Computed values

Task: estimate the optB88-vdW//rev-vdW-DF2 result for CCHCHCHCCHC* → CCHCCHCHCC* + H* on Ru(10-11) (remark: not checked against measurements).
Answer: reaction energy E_rxn, non-interacting separate adsorbates 0.15 eV

Q: What does r2SCAN+rVV10//rev-vdW-DF2 give for SiHBr3* → SiHBr2* + Br* on Mo(110) (remark: not checked against measurements)?
A: The reaction energy E_rxn, non-interacting separate adsorbates is -2.94 eV.